At the r2SCAN+rVV10 level, amorphous Si53Ca47 oxide (remark: a learned potential made the glass) shows a harmonic specific heat at 100 K of 0.294 J/(g K), a harmonic specific heat at 150 K of 0.448 J/(g K), a harmonic specific heat at 200 K of 0.566 J/(g K), a harmonic specific heat at 250 K of 0.658 J/(g K), a harmonic specific heat at 300 K of 0.732 J/(g K) and a harmonic specific heat at 400 K of 0.837 J/(g K). According to r2SCAN+rVV10, amorphous Te-Sb-Ge (19 at.% Sb and 18 at.% Ge, balance Te) (remark: a learned potential made the glass) has a harmonic specific heat at 100 K of 0.176 J/(g K), a harmonic specific heat at 150 K of 0.195 J/(g K), a harmonic specific heat at 200 K of 0.203 J/(g K), a harmonic specific heat at 250 K of 0.207 J/(g K), a harmonic specific heat at 300 K of 0.209 J/(g K) and a harmonic specific heat at 400 K of 0.211 J/(g K). According to r2SCAN, Fe-Nb-B-Ga glass (20 at.% Nb, 13 at.% B and 11 at.% Ga, balance Fe) (remark: a learned potential made the glass) has a harmonic specific heat at 100 K of 0.216 J/(g K), a harmonic specific heat at 150 K of 0.292 J/(g K), a harmonic specific heat at 200 K of 0.334 J/(g K), a harmonic specific heat at 250 K of 0.360 J/(g K), a harmonic specific heat at 300 K of 0.376 J/(g K) and a harmonic specific heat at 400 K of 0.394 J/(g K). At the r2SCAN+rVV10 level, amorphous Se-Ge (6 at.% Ge, balance Se) (remark: a learned potential made the glass) shows a harmonic specific heat at 100 K of 0.228 J/(g K), a harmonic specific heat at 150 K of 0.267 J/(g K), a harmonic specific heat at 200 K of 0.286 J/(g K), a harmonic specific heat at 250 K of 0.296 J/(g K), a harmonic specific heat at 300 K of 0.302 J/(g K) and a harmonic specific heat at 400 K of 0.309 J/(g K). At the r2SCAN+rVV10 level, amorphous La2Hf2O7 (remark: a learned potential made the glass) shows a harmonic specific heat at 500 K of 0.337 J/(g K) and a harmonic specific heat at 600 K of 0.346 J/(g K). According to r2SCAN+rVV10, amorphous Se-Te-As (28 at.% Te and 26 at.% As, balance Se) (remark: a learned potential made the glass) has a harmonic specific heat at 500 K of 0.268 J/(g K) and a harmonic specific heat at 600 K of 0.270 J/(g K). At the r2SCAN+rVV10 level, amorphous BAlON (30.5 at.% B, 13.1 at.% Al, 38.3 at.% O and 18 at.% N) (remark: a learned potential made the glass) shows a harmonic specific heat at 100 K of 0.262 J/(g K), a harmonic specific heat at 150 K of 0.429 J/(g K), a harmonic specific heat at 200 K of 0.583 J/(g K), a harmonic specific heat at 250 K of 0.721 J/(g K), a harmonic specific heat at 300 K of 0.841 J/(g K) and a harmonic specific heat at 400 K of 1.03 J/(g K). According to r2SCAN+rVV10, amorphous zinc germanium tungsten aluminum oxide (Ge/(Zn+Ge+W+Al) = 0.25, W/(Zn+Ge+W+Al) = 0.2, Al/(Zn+Ge+W+Al) = 0.05) (remark: a learned potential made the glass) has a harmonic specific heat at 100 K of 0.201 J/(g K), a harmonic specific heat at 150 K of 0.284 J/(g K), a harmonic specific heat at 200 K of 0.346 J/(g K), a harmonic specific heat at 250 K of 0.393 J/(g K), a harmonic specific heat at 300 K of 0.429 J/(g K) and a harmonic specific heat at 400 K of 0.478 J/(g K). According to r2SCAN+rVV10, an amorphous solid of 64.5% SiO2, 35.5% Na2O by moles (remark: a learned potential made the glass; the cells have voids) has a harmonic specific heat at 500 K of 1.04 J/(g K) and a harmonic specific heat at 600 K of 1.08 J/(g K). According to r2SCAN+rVV10, amorphous hafnium tantalum aluminum zirconium oxide (Ta/(Hf+Ta+Al+Zr) = 0.12, Al/(Hf+Ta+Al+Zr) = 0.1, Zr/(Hf+Ta+Al+Zr) = 0.07) (remark: a learned potential made the glass) has a harmonic specific heat at 100 K of 0.121 J/(g K), a harmonic specific heat at 150 K of 0.182 J/(g K), a harmonic specific heat at 200 K of 0.231 J/(g K), a harmonic specific heat at 250 K of 0.267 J/(g K), a harmonic specific heat at 300 K of 0.295 J/(g K) and a harmonic specific heat at 400 K of 0.330 J/(g K). At the r2SCAN level, Co-Fe-B glass (43 at.% Fe and 13 at.% B, balance Co) (remark: a learned potential made the glass) shows a harmonic specific heat at 500 K of 0.464 J/(g K) and a harmonic specific heat at 600 K of 0.471 J/(g K). At the r2SCAN+rVV10 level, amorphous silicon potassium zinc oxide (K/(Si+K+Zn) = 0.3, Zn/(Si+K+Zn) = 0.2) (remark: a learned potential made the glass; the cells have voids) shows a harmonic specific heat at 500 K of 0.814 J/(g K) and a harmonic specific heat at 600 K of 0.853 J/(g K). According to r2SCAN+rVV10, amorphous Ge-Te-Sb-Se (31 at.% Te, 14 at.% Sb and 11 at.% Se, balance Ge) (remark: a learned potential made the glass) has a harmonic specific heat at 100 K of 0.194 J/(g K), a harmonic specific heat at 150 K of 0.223 J/(g K), a harmonic specific heat at 200 K of 0.236 J/(g K), a harmonic specific heat at 250 K of 0.243 J/(g K), a harmonic specific heat at 300 K of 0.247 J/(g K) and a harmonic specific heat at 400 K of 0.251 J/(g K). At the r2SCAN+rVV10 level, amorphous Se-S-Ge-Ag (28 at.% S, 17 at.% Ge and 10 at.% Ag, balance Se) (remark: a learned potential made the glass) shows a harmonic specific heat at 500 K of 0.359 J/(g K) and a harmonic specific heat at 600 K of 0.362 J/(g K). According to r2SCAN+rVV10, amorphous hafnium scandium oxide (Sc/(Hf+Sc) = 0.33) (remark: a learned potential made the glass) has a harmonic specific heat at 100 K of 0.131 J/(g K), a harmonic specific heat at 150 K of 0.201 J/(g K), a harmonic specific heat at 200 K of 0.257 J/(g K), a harmonic specific heat at 250 K of 0.298 J/(g K), a harmonic specific heat at 300 K of 0.328 J/(g K) and a harmonic specific heat at 400 K of 0.366 J/(g K). According to r2SCAN+rVV10, amorphous HfSiON (20 at.% Hf, 18.5 at.% Si, 30.8 at.% O and 30.8 at.% N) (remark: a learned potential made the glass) has a harmonic specific heat at 500 K of 0.415 J/(g K) and a harmonic specific heat at 600 K of 0.436 J/(g K). According to r2SCAN+rVV10, amorphous Ti61Hf31Pb8 oxide (remark: a learned potential made the glass) has a harmonic specific heat at 100 K of 0.161 J/(g K), a harmonic specific heat at 150 K of 0.248 J/(g K), a harmonic specific heat at 200 K of 0.319 J/(g K), a harmonic specific heat at 250 K of 0.371 J/(g K), a harmonic specific heat at 300 K of 0.410 J/(g K) and a harmonic specific heat at 400 K of 0.460 J/(g K). According to r2SCAN+rVV10, amorphous GeTe9 (remark: a learned potential made the glass) has a harmonic specific heat at 500 K of 0.203 J/(g K) and a harmonic specific heat at 600 K of 0.203 J/(g K). According to r2SCAN+rVV10, amorphous SiCaON (32.1 at.% Si, 7.5 at.% Ca, 37.4 at.% O and 22.9 at.% N) (remark: a learned potential made the glass; the cells have voids) has a harmonic specific heat at 500 K of 0.935 J/(g K) and a harmonic specific heat at 600 K of 0.995 J/(g K). At the r2SCAN+rVV10 level, amorphous Te-S-As (38 at.% S and 12 at.% As, balance Te) (remark: a learned potential made the glass) shows a harmonic specific heat at 500 K of 0.287 J/(g K) and a harmonic specific heat at 600 K of 0.289 J/(g K). According to r2SCAN+rVV10, amorphous Si0.143B0.857:H (9 at.% H, 1.985 g/cm3) (remark: a learned potential made the glass) has a harmonic specific heat at 500 K of 1.54 J/(g K) and a harmonic specific heat at 600 K of 1.66 J/(g K). According to r2SCAN+rVV10, amorphous Te-Sn-Ge (15 at.% Sn and 14 at.% Ge, balance Te) (remark: a learned potential made the glass) has a harmonic specific heat at 100 K of 0.175 J/(g K), a harmonic specific heat at 150 K of 0.193 J/(g K), a harmonic specific heat at 200 K of 0.200 J/(g K), a harmonic specific heat at 250 K of 0.203 J/(g K), a harmonic specific heat at 300 K of 0.205 J/(g K) and a harmonic specific heat at 400 K of 0.207 J/(g K). At the r2SCAN+rVV10 level, amorphous Ge15Sb12Se47Te26 (remark: a learned potential made the glass) shows a harmonic specific heat at 100 K of 0.194 J/(g K), a harmonic specific heat at 150 K of 0.224 J/(g K), a harmonic specific heat at 200 K of 0.238 J/(g K), a harmonic specific heat at 250 K of 0.245 J/(g K), a harmonic specific heat at 300 K of 0.250 J/(g K) and a harmonic specific heat at 400 K of 0.254 J/(g K). According to r2SCAN+rVV10, amorphous Te-As (38 at.% As, balance Te) (remark: a learned potential made the glass) has a harmonic specific heat at 500 K of 0.229 J/(g K) and a harmonic specific heat at 600 K of 0.230 J/(g K). At the r2SCAN+rVV10 level, amorphous titanium tungsten silicon oxide (W/(Ti+W+Si) = 0.24, Si/(Ti+W+Si) = 0.09) (remark: a learned potential made the glass) shows a harmonic specific heat at 500 K of 0.609 J/(g K) and a harmonic specific heat at 600 K of 0.634 J/(g K). At the r2SCAN+rVV10 level, amorphous AlSiON (36 at.% Al, 4.9 at.% Si, 49.6 at.% O and 9.5 at.% N) (remark: a learned potential made the glass) shows a harmonic specific heat at 100 K of 0.214 J/(g K), a harmonic specific heat at 150 K of 0.385 J/(g K), a harmonic specific heat at 200 K of 0.539 J/(g K), a harmonic specific heat at 250 K of 0.668 J/(g K), a harmonic specific heat at 300 K of 0.771 J/(g K) and a harmonic specific heat at 400 K of 0.916 J/(g K). At the r2SCAN+rVV10 level, amorphous SiMgBON (27.9 at.% Si, 6.8 at.% Mg, 3 at.% B, 53 at.% O and 9.4 at.% N) (remark: a learned potential made the glass; the cells have voids) shows a harmonic specific heat at 100 K of 0.256 J/(g K), a harmonic specific heat at 150 K of 0.416 J/(g K), a harmonic specific heat at 200 K of 0.552 J/(g K), a harmonic specific heat at 250 K of 0.666 J/(g K), a harmonic specific heat at 300 K of 0.761 J/(g K) and a harmonic specific heat at 400 K of 0.904 J/(g K). According to r2SCAN+rVV10, amorphous Sb16Ge14Se53Te17 (remark: a learned potential made the glass) has a harmonic specific heat at 500 K of 0.263 J/(g K) and a harmonic specific heat at 600 K of 0.265 J/(g K). According to r2SCAN+rVV10, amorphous lanthanum hafnium zirconium scandium oxide (Hf/(La+Hf+Zr+Sc) = 0.23, Zr/(La+Hf+Zr+Sc) = 0.16, Sc/(La+Hf+Zr+Sc) = 0.12) (remark: a learned potential made the glass) has a harmonic specific heat at 500 K of 0.395 J/(g K) and a harmonic specific heat at 600 K of 0.405 J/(g K). According to r2SCAN+rVV10, amorphous SiAlON (27.2 at.% Si, 10 at.% Al, 49.6 at.% O and 13.2 at.% N) (remark: a learned potential made the glass) has a harmonic specific heat at 500 K of 0.977 J/(g K) and a harmonic specific heat at 600 K of 1.04 J/(g K). According to r2SCAN+rVV10, amorphous tantalum bismuth aluminum tungsten oxide (Bi/(Ta+Bi+Al+W) = 0.21, Al/(Ta+Bi+Al+W) = 0.06, W/(Ta+Bi+Al+W) = 0.06) (remark: a learned potential made the glass) has a harmonic specific heat at 500 K of 0.336 J/(g K) and a harmonic specific heat at 600 K of 0.348 J/(g K). At the r2SCAN+rVV10 level, amorphous HfLuAlON (29.3 at.% Hf, 6.4 at.% Lu, 4.4 at.% Al, 29.9 at.% O and 29.9 at.% N) (remark: a learned potential made the glass) shows a harmonic specific heat at 100 K of 0.112 J/(g K), a harmonic specific heat at 150 K of 0.162 J/(g K), a harmonic specific heat at 200 K of 0.202 J/(g K), a harmonic specific heat at 250 K of 0.232 J/(g K), a harmonic specific heat at 300 K of 0.255 J/(g K) and a harmonic specific heat at 400 K of 0.284 J/(g K).